formula	symmetry	case	method	remark	result
ReMn5Pt2	Amm2, orthorhombic	uniaxial [001] strain of -0.8%	SCAN	doubtful	D(E) averaged from about 0.2 eV below to about 0.2 eV above EF 0.457 states/eV per atom
VWO5	I4mm, tetragonal	-	DFT-PBEsol	-	D(E) averaged from about 0.2 eV below to about 0.2 eV above EF 0.293 states/eV per atom
CoAg2Cu	Pmm2	at 9 GPa	DFT-r2SCAN	-	D(E) averaged from about 0.2 eV below to about 0.2 eV above EF 0.372 states/eV per atom; average Fermi velocity 5.888 10⁵ m/s; spin polarization around the Fermi energy -32.38 %; largest local magnetic moment (spin contribution) 1.970 μ_B
WTi2Se6	C2/m	-	SCAN	-	D(E) averaged from about 0.2 eV below to about 0.2 eV above EF 0.506 states/eV per atom
tungsten monophosphide	I4_1md, tetragonal	-	DFT-r2SCAN	-	D(E) averaged from about 0.2 eV below to about 0.2 eV above EF 0.504 states/eV per atom; average Fermi velocity 4.963 10⁵ m/s
Ru2Ge3	I4/mmm, tetragonal	-	DFT (LDA)	-	D(E) averaged from about 0.2 eV below to about 0.2 eV above EF 0.912 states/eV per atom; spin polarization around the Fermi energy 7.09 %; largest local magnetic moment (spin contribution) 0.347 μ_B
W2CSi	R-3m, rhombohedral	-	DFT (LDA)	-	D(E) averaged from about 0.2 eV below to about 0.2 eV above EF 0.610 states/eV per atom; average Fermi velocity 5.233 10⁵ m/s
TaNb2WC4	Pmm2	-	PW91	-	D(E) averaged from about 0.2 eV below to about 0.2 eV above EF 0.627 states/eV per atom
elemental iron	Fm-3m, cubic	-	PW91	doubtful	D(E) averaged from about 0.2 eV below to about 0.2 eV above EF 1.738 states/eV per atom; average Fermi velocity 3.551 10⁵ m/s
ordered IrGe0.5Si0.5	Pmn2_1, orthorhombic	-	PW91	-	D(E) averaged from about 0.2 eV below to about 0.2 eV above EF 0.514 states/eV per atom
AuInSn3	Cc, monoclinic	-	RPBE	-	D(E) averaged from about 0.2 eV below to about 0.2 eV above EF 0.376 states/eV per atom
TiTa2NbC4	P2/m	+0.75% biaxial strain in the (001) plane	DFT-r2SCAN	-	D(E) averaged from about 0.2 eV below to about 0.2 eV above EF 0.333 states/eV per atom; E_strain 2.357 meV/atom; mean in-plane stress (negative in compression) 4.628 GPa
YHg	Pm-3m, cubic	ε_biax = -2% in the (001) plane	DFT-PBEsol	-	D(E) averaged from about 0.2 eV below to about 0.2 eV above EF 1.141 states/eV per atom; average Fermi velocity 3.259 10⁵ m/s; E_strain 4.938 meV/atom; mean in-plane stress (negative in compression) -1.395 GPa
SiTiN2F2	Cmmm, orthorhombic	-	DFT (LDA)	-	D(E) averaged from about 0.2 eV below to about 0.2 eV above EF 0.411 states/eV per atom
FeNbTe3	P2_1/m, monoclinic	nonmagnetic calculation	vdW-DF-cx	-	D(E) averaged from about 0.2 eV below to about 0.2 eV above EF 0.901 states/eV per atom
Cu2KSe2	I4/mmm	-	DFT-r2SCAN	-	D(E) averaged from about 0.2 eV below to about 0.2 eV above EF 0.496 states/eV per atom